Simulation summary

When the reaction Hf(MeCp)2Me2 → Hf(MeCp)2Me* + Me* (Hf(MeCp)2Me2 = dimethylbis(methylcyclopentadienyl)hafnium) on bare W(110) surface (supercell area of 1.13 nm²) is calculated with optB88-vdW//r2SCAN+rVV10 (remark: not checked against measurements), the adsorbed-product state energy with respect to the isolated reactants (with annealing of the surface) is -3.68 eV.